DFT results

orthorhombic ZnHgTe2 in Pmn2_1, No. 31, electrons in the conduction band | HSE06 with spin–orbit coupling | thermoelectric power at room temperature and a carrier density of 1e+18 cm⁻³: -166 uV/K | thermoelectric power at room temperature and a carrier density of 1e+19 cm⁻³: -52 uV/K